Calculated properties

PBE gives the (11-20) facet of ordered Ta0.5Nb0.5N in P-6m2, hexagonal (5.9-Å-thick slab) (remark: doubtful: it includes the strain energy of another functional's geometry) a surface formation energy of 2.57 J m⁻².
PBEsol gives the (001) facet of MnP-type chromium phosphide (11.8-Å-thick slab) (remark: doubtful) a surface formation energy of 2.65 J m⁻².
PBEsol predicts that the (010) surface of TiAl2 in Cmmm (12.1 Å film) has a surface formation energy of 1.74 J m⁻².
PBE predicts that the (001) facet of B19 MoPt (19.7-Å-thick slab) (remark: doubtful: it includes the strain energy of another functional's geometry) has a surface formation energy of 2.14 J m⁻².